| formula | system | theory | surface energy σ [J/m^2] |
|---|---|---|---|
| marcasite-type osmium ditelluride | (100) slab, thickness t = 15.8 Å | DFT (r2SCAN) | 1.67 |